DFT results

Fe4BAs2 (I4/mcm), transition: Curie
functional: r2SCAN linear response, Monte Carlo
linear-response Curie temperature TC: 1281 K